| Crystal | Symmetry | Case | Method | Remark | Result | expt. |
|---|---|---|---|---|---|---|
| TaW3Si8 | Cmmm | (010) surface, 3.9 Å film | PET-MAD-S 1.6 (machine-learned potential) | - | surface formation energy 2.0 J/m2 | - |
| altaite (lead telluride) | - | P(Te) defect, 1/16 substitution | DFT-PBE | - | unit-cell edge length a 6.535 Å; avg. dopant–NN distance (6 neighbors) 3.029 Å; change in average atomic volume -1.525 % | - |
| lonsdaleite-type tin | - | (0001) face, film thickness: 11.3 Å, termination: H | PBE+D3(BJ) | - | work function Φ 4.5 eV | - |
| zinc blende SiSn | - | (110) face, film thickness: 8.5 Å, termination: H | DFT-PBEsol | - | slab thickness between the outermost non-H nuclei 6.303 Å; minimum pair distance r_min (H atoms omitted) 2.577 Å | - |
| germanium phosphide | C2/m | nanosheet, 2-layer slab | PBE+D3(BJ) | - | CBM depth below vacuum 4.2 eV | - |
| In₂Al₈P₅Sb₅ | Cm | - | DFT-PBEsol | - | volume per atom 26 Å3/atom | - |
| Pb₂Si₃Ge₅ | I4̄m2 | - | MACE-MPA-0 (machine-learned potential) | - | formation energy 0.2 eV/atom | - |
| calcite-type iron borate | - | neutral Oᵢ defect, cell size N_atoms = 40 | DFT-HSE06 | - | computed widest band gap in the vicinity of the Fermi level 3.530 eV; computed gap between the highest occupied and lowest unoccupied levels 3.530 eV; total spin magnetic moment of the cell 0.000 μ_B; highest spin magnetic moment among all atomic sites 4.075 μ_B | - |
| iridium zinc aluminum boride (Ir₄ZnAlB₄) | C2/m | neutral Hᵢ defect, cell size N_atoms = 30 | DFT-PBEsol | - | maximum change in position of a host atom 0.175 Å | - |
| tungsten disulfide | - | nanosheet, biaxial strain ε_∥ = +1.2% | DFT (LDA) | - | CBM depth below vacuum 4.2 eV | - |
| indium gallium aluminum arsenide (In₂GaAl₂As₅) | R3m | (112̄0) face, 8.3-Å-thick slab | PET-MAD-S 1.6 (machine-learned potential) | - | surface formation energy 0.6 J/m2 | - |
| boron nitride | P6̄m2 | C(N) defect (site 1 of 2), 7.14% C doping | rev-vdW-DF2 | - | total spin magnetic moment of the cell 0.916 μ_B; highest spin magnetic moment among all atomic sites 0.251 μ_B | - |
| cadmium chromium sulfide thiospinel | - | neutral Va(S) defect, cell size N_atoms = 28 | DFT-r2SCAN | - | average outward displacement of the defect's nearest neighbors -0.226 Å; maximum change in position of a host atom 0.950 Å | - |
| low cristobalite (silica) | - | (100) face, 7.6-Å-thick slab | DFT-HSE06 | - | computed bandgap 7.6 eV | bulk SiO2 (quartz, P3121): band gap 9.0 eV (approximate) |
| NbReSi | P-62m | (10-10) surface, 5.9 Å film | DFT-PBE | - | density of states N(E) averaged over approximately E_F ± 0.2 eV 1.017 states/eV per atom | - |
| KPt2Se3 | R-3m | - | DFT-PBEsol | doubtful | ε_∞ (isotropic average) 10.39; static refractive index n(0) averaged over directions 3.224 | - |
| SnSi3 | P3m1 | - | DFT-r2SCAN | - | formation energy 0.2 eV/atom | - |
| tantalum niobium carbide (Ta₂NbC₃) | Immm | - | DFT-PBEsol | - | volume per atom 11 Å3/atom | - |
| tin silicide (SnSi₂) | P3m1 | - | HSE06@PBE | - | computed direct band gap 0.657 eV | - |
| W₂MoGeSi₅ | Cm | - | PET-OMat-S (machine-learned potential) | - | bulk modulus 202 GPa | - |
| hafnium tin selenide (HfSnSe₄) | P2/m | nanosheet, 3-layer slab | PBE+D3(BJ) | - | energy of cleavage 0.4 J/m2 | - |
| hafnium titanium nitride (HfTiN) | Pmn2₁ | (100) face, 7.9-Å-thick slab | DFT (LDA) | - | density of states N(E) averaged over approximately E_F ± 0.2 eV 0.855 states/eV per atom | - |
| hcp iron | P6₃/mmc | (0001) face, 21.1-Å-thick slab | DFT-PBEsol | doubtful | surface formation energy 3.3 J/m2 | Fe (bcc, Im-3m): mean surface energy 2.1 J/m² |
| YSc2In3N6 | C2/m | (100) surface, 13.9 Å film | DFT-PBE | - | CBM depth below vacuum 3.0 eV | - |
| Pt₃TeSe₅ | P3m1 | Bi(Se) defect (site 3 of 5), 1/20 substitution | PET-OMat-S (machine-learned potential) | doubtful: it includes the strain energy of another functional's geometry | energy of substitution 0.3 eV | - |
| AlB2 | P6/mmm | Fe substituting for Al, 1 in 8 | DFT-PBEsol | - | density of states N(E) averaged over approximately E_F ± 0.4 eV 0.182 states/eV per atom | - |
| SnSi4C5 | R3m | neutral C vacancy (site 4 of 5), 30-atom cell, from the pure elements | PET-OMat-S (machine-learned potential) | - | formation energy 3.8 eV | - |
| sodium copper fluoride (Na₂CuF₄) | P2₁/c | neutral Oᵢ defect, cell size N_atoms = 28 | DFT-PBEsol | doubtful | total spin magnetic moment of the cell 4.082 μ_B | - |
| beta-silicon nitride | - | (0001) face, 7.3-Å-thick slab | HSE03 | - | computed bandgap 3.0 eV | bulk Si3N4 (amorphous): band gap 5.0 eV (approximate value) |
| Ru-Co-Al compound RuCoAl₂ | P4/mmm | (110) face, 10.3-Å-thick slab | SevenNet-l3i5 (machine-learned potential) | - | surface formation energy 2.1 J/m2 | - |
| rock-salt LiBr | Fm-3m | (001) surface, 13.5 Å film | SCAN | - | ionization energy 6.9 eV | - |
| tetragonal tungsten disilicide | - | neutral Hᵢ defect, 27-atom supercell, W-rich conditions | DFT-PBE | - | formation energy 1.6 eV | - |